DFT results

- TiGe3O8 (C222): PBE0 (remark: doubtful: it includes the strain energy of another functional's geometry) formation energy referenced to the I41/amd phases of TiO2 and GeO2 17.28 meV/atom